Crystal; Space group; Functional; Average volume per atom [A^3/atom]
LiSc2VB4N2; #166; DFT (r2SCAN); 10
AlAs7; #198; r²SCAN+rVV10; 25